DFT results

compound  symmetry  method  elastic constant C44 [GPa]  Poisson's ratio (Hill average)  Vickers hardness (empirical estimate) [GPa]  longitudinal speed of sound in a polycrystal [km/s]  transverse speed of sound in a polycrystal [km/s]  elastic Debye temperature [K]
Ga5NP4  R3m  GFN1-xTB (tight binding)  33.09  0.278  5.592  5.556  3.083  372.1